Calculated properties

FeSb<sub>2</sub> [Pnnm], nonmagnetic calculation by DFT-r2SCAN → formation energy from the elements 0.14 eV per atom [expt.: FeSb2 (Pnnm): formation enthalpy -15.1 kJ/mol (298 K)]
2H-SiC by PBEsol, with HSE06's band energies → p-type weighted mobility μ<sub>p</sub>(m<sub>d</sub>*/m<sub>0</sub>)^(3/2) 300 cm²/Vs, μ<sub>p</sub> in the basal plane of a uniaxial (tetragonal, trigonal or hexagonal) crystal 150 cm²/Vs
gamma-SeO<sub>2</sub> by DFT-r2SCAN → ion-clamped dielectric constant (r²SCAN) 3.98
Ba<sub>2</sub>Y<sub>2</sub>Sc<sub>2</sub>HfRu<sub>2</sub>As<sub>2</sub>O<sub>8</sub> [I4/mmm] by DFT (LDA) → modulus of elasticity in shear 89 GPa, Young's modulus E 227 GPa
HfZr<sub>2</sub>O [Pnna] by DFT-r2SCAN → resistivity ρ at 300 K 47.1 μΩ·cm
zinc-blende GeSi [F-43m] by HSE06+D3 → ε<sub>inf</sub> 12.07, frequency of the lowest-lying optic mode at the zone centre 436 cm-1, wavenumber of the highest vibrational mode at the Brillouin zone center with TO–LO splitting 436 cm-1
TiO2 [C2/m] by DFT-r2SCAN → volumetric mass density 3.39 g/cm³, energy relative to the most stable decomposition products 56 meV/atom, cohesive energy (E<sub>coh</sub>) 6.73 eV per atom [expt.: TiO2 (phase not stated): cohesive energy 1913 kJ/mol (standard enthalpy of atomisation at 298 K); TiO2 (tetragonal): density 4.27 g/cm³]
InHfS2 [P63/mmc] by DFT-r2SCAN → √⟨v_F²⟩ 5.41 10⁵ m/s, plasma frequency ω<sub>p</sub> along a 2.98 eV, plasma energy along the b direction 2.98 eV, ω<sub>p</sub>,c 3.16 eV
CuHgCdInTe<sub>4</sub> [I-4], temperature: 300 by DFT-r2SCAN → lattice thermal conductivity along the most conductive direction at 300 K (BTE, r2SCAN) 1.99 W m⁻¹ K⁻¹, r2SCAN-BTE orientationally averaged lattice thermal conductivity at 300 K in the isotopically pure limit 1.87 W m⁻¹ K⁻¹, 4ph scattering rate Γ<sub>4ph</sub> normalised by the total rate for heat-carrying modes at 300 K (BTE with r2SCAN force constants) 21.4 %, cutoff MFP giving half of the total lattice thermal conductivity at 300 K by the BTE with the r2SCAN meta-GGA 78.6 nm, BTE-calculated LTC along the a axis at 300 K using r2SCAN 1.99 W m⁻¹ K⁻¹, phonon thermal conductivity along b at 300 K from r²SCAN Boltzmann transport calculations 1.99 W m⁻¹ K⁻¹
SrPt2Al [R-3m] by anisotropic Eliashberg theory in r2SCAN → T<sub>c</sub> (anisotropic Eliashberg, r2SCAN) 0.0 K
CdHfS<sub>3</sub> [R-3] by Meep, on r2SCAN with the gap of HSE06 → 193 nm extinction ratio as a wire-grid polarizer 37.8 dB, TM transmittance of the wire-grid polarizer at 193 nm 25 %
calcite-type LuBO<sub>3</sub> by DFT-r2SCAN → static ε<sub>r</sub> 11.8